transition-state theory on HSE06-D3(BJ)//r2SCAN+rVV10 predicts that the reaction O-H* + GaMe3 → O-GaMe2* + CH4 (first ligand exchange) on hydroxylated β-Ga2O3(010) with a terminal-OH coverage of 5.8 per nm² and a bridging-OH coverage of 5.8 per nm² (1.37 nm² simulation cell) (remark: r2SCAN+rVV10 missed its lab check on barriers) has a log10 k_ads→TS (k in s⁻¹) at 300 °C of 6.5 and a log10 k_ads→TS (k in s⁻¹) at 400 °C of 7.5.

hybrid DFT (HSE06) predicts that F_i in a-In-Ga-Zn-O (In:Ga:Zn = 2:1:2) (site occupied as fluoride at defect charge -1, F shared by two In cations 2.14 and 2.19 Å away, electron chemical potential at the CBM, ½F2 reference state) (remark: a learned potential made the glass; not checked against measurements; one site in one model) has an energy of formation for charge state -1 of -3.17 eV.

DFT (r2SCAN) predicts that the P-decorated Σ5 (210)[001] symmetric tilt grain boundary in bcc Mo (solute coverage 1.13 atoms/nm²) (remark: this method missed its lab check) has a segregation energy at the most stable site, relative to the most stable site in bulk Mo (negative = bound) of -2.47 eV.

r2SCAN with HSE06 band edges gives a hydrogen interstitial defect (H_i) in ferroelectric lithium metaniobate [R3c, No. 161] (chemical potentials referenced to the elemental phases) (remark: a lower state may be missing; not checked against measurements) a formation energy for EF in the middle of the band gap of -0.82 eV and a stable charge state q at midgap EF of 1 e.

r2SCAN+rVV10 predicts that the reaction WF6 → WF5* + F* at a full inhibitor layer of bis(dimethylamino)dimethylsilane (bound by SiMe2(NMe2)2 + H* → SiC4H12N* + C2H7N; 2.1 per nm²), less one molecule per cell, on amorphous SiO2 with 4.1×10¹⁴ OH/cm² (1.45 nm² periodic slab model) (remark: not checked against measurements; one patch of a glass that a learned potential made; the reference layer relaxed to a lower form; the slab has a lower form) has a transition-state energy relative to the separated reactants of 1.25 eV, an energy barrier with respect to the adsorbed state of 1.70 eV and an increase in TS energy caused by the inhibitor, relative to the uninhibited surface, each at its best site of 0.97 eV.

DFT (r2SCAN) gives H_i in a-In-Ga-O (In:Ga = 1:5) (model 7 (180 atoms/cell)) (remark: a learned potential made the glass; not checked against measurements; the RPA puts such levels lower in energy) a conduction band minimum minus the (+1/-1) transition level from the lowest formation energy over sites in each charge state (only the hydride included for -1) of -0.64 eV and a trap depth below EC of the (+1/-1) level, with the energetically preferred site taken for each charge of -0.55 eV.

DFT (r2SCAN) gives H_i in a-Ga-Zn-O (Ga:Zn = 5:1) (charge +1, hydroxyl O bonded to Ga at 1.82 and 1.97 Å, next O at 1.9 Å from H) (remark: a learned potential made the glass; this method's wavenumbers just missed their lab check) a calculated harmonic O-H stretch frequency of 3433 1/cm, an interatomic distance of the O–H bond of 0.979 Å and a net atomic charge of H from Bader analysis of 0.61 e.

r2SCAN on r2SCAN+rVV10 geometries gives a C atom (bonded to 2 H and 2 C) of intact adsorbed 3-hexyne on pristine ruthenium (0001) substrate (coverage 0.99 × 10¹⁴ cm⁻²) a ground-state Bader charge of C of 0.08 e, a Bader charge of C with the core hole (hole charge included) of -1.04 e and an adsorbate's uptake of Bader electrons in response to core ionisation (overstates the charge transfer) of 0.61.

r2SCAN+rVV10 on rev-vdW-DF2 geometries gives single Hf atom on suspended single-layer 1H-TaS2 with one V_S in the top face (remark: not checked against measurements; noisy, as this method makes the sheet falsely magnetic) an Eb(top→bottom) through the sheet, referenced to the landing site of 2.09 eV and an out-of-plane diffusion barrier across the sheet from the bottom side, from the landing site of 1.88 eV.

HSE06 + transition-state theory with r2SCAN prefactors gives (H2)_i in amorphous In–Ga–Zn–O (In:Ga:Zn = 5:1:6) (mean of void-adjacent sites) (remark: a learned potential made the glass; not checked against measurements) a decimal logarithm of the lowest-barrier H2 hopping rate per second at 100 °C, charge 0 of -1.1, a decimal logarithm of the lowest-barrier H2 hopping rate per second at 250 °C, charge 0 of 2.9 and a decimal logarithm of the lowest-barrier H2 hopping rate per second at 400 °C, charge 0 of 5.0.

HISS + transition-state theory with r2SCAN prefactors predicts that H_i in a-In-Ga-Zn-O (In:Ga:Zn = 5:1:3) (model 5 (168 atoms/cell)) (remark: a learned potential made the glass; the activation energy is too high, to judge by measurements) has an Ea(D) of the defect (q = +1, 100–400 °C) of 1.69 eV and a log10 D0 (cm²/s), q = +1, 100–400 °C of -0.1.

HSE06 on r2SCAN geometries gives an O atom (bonded to 3 In and 1 Ga at 1.91 to 2.23 Å) in a-InGaZnO4 model prepared by cooling at 3 K/ps (pristine structure from quench run 2) (remark: such values missed their lab check; a learned potential made the glass) an electric quadrupole coupling constant C_Q of the O-17 nucleus of -2.42 MHz.

r2SCAN+rVV10//rev-vdW-DF2 predicts that cobalt monoboride (CoB) [Pnma, No. 62] (remark: not checked against measurements) has a Gibbs formation energy at 200 °C, harmonic phonons of -0.318 eV/atom, a Gibbs formation energy at 300 °C, harmonic phonons of -0.318 eV/atom and a Gibbs formation energy at 400 °C, harmonic phonons of -0.318 eV/atom.

r2SCAN+rVV10 predicts that a freestanding (001)-oriented Hf0.5Zr0.5O2 thin film 6 cation layers thick, cut from the ferroelectric orthorhombic Pca2_1 phase (c is the polar axis, cation planes alternate between Hf and Zr, per 1×2 cell of 53 Å²: 3 × F⁻ addition on the positive surface, 3 × O-to-F exchange on the negative surface) (remark: not checked against measurements; includes the effect of the field from its faces' net charge; it may have no barrier to the lower form; only metastable) has a surface excess stress per side of the slab, parallel to the 5.04 Å cell axis (negative if compressive) of 1.80 N/m, an excess stress per surface transverse to the 5.04 Å cell edge (positive values tensile) of 0.72 N/m and a magnitude of the excess shear stress per face along the 5.04 Å cell edge of 1.58 N/m.

LC-ωPBE-D3(BJ)/SMD//B3LYP-D4 predicts that acid hydrolysis of the Si–O bond in the SiO2 cluster model SiF3-OSi(OH)F2 by aqueous H3O⁺ (3 additional explicit water molecules, 1 M etchant, associative mechanism) (remark: this method missed its lab check; probably too high, as the hydronium must stay beside the bond) has a ΔG of the reactant complex vs. separated reactants (25 °C) of 32.9 kJ/mol, a Gibbs free energy change at 25 °C from the separated reactants to transition state 1 (Si-O bond-forming step) of 56.1 kJ/mol, a free energy of the adduct intermediate relative to the isolated reactants at 25 °C of 41.0 kJ/mol, a ΔG_TS2 (Si-O breaking + 2 H transfers, T = 25 °C, relative to the free reactants) of 69.0 kJ/mol and a ΔGPC relative to isolated reactants (T = 25 °C) of 56.1 kJ/mol.

CCSD(T)//ωB97X-D3(BJ) predicts that the unimolecular decomposition of RhBr2(g) to RhBr(g) and Br(g) (remark: not checked against measurements) has a ΔE_diss(0 K) of 2.57 eV.